First-principles data

beta-CsPbBr₃ (-1.2% biaxial strain in the (001) plane) was studied in hybrid DFT (HSE06), where its out-of-plane strain ε⊥ for the (001) orientation equals 0.632 %. AuBiTe in C2/c (+2.4% biaxial strain in the (001) plane) was studied in hybrid DFT (HSE06), where its out-of-plane strain ε⊥ for the (001) orientation equals -0.606 %. Within DFT (r2SCAN), Mo1 Nb3 Ru2 in P4/mmm, #123 (-1% biaxial strain in the (001) plane) is found to have an out-of-plane strain ε⊥ for the (001) orientation of 0.851 %. Cu3 La2 Sn4 Zn1 in P4̄m2, #115 (-0.75% biaxial strain in the (001) plane) was studied in DFT (r2SCAN), where its out-of-plane strain ε⊥ for the (001) orientation equals 0.798 %.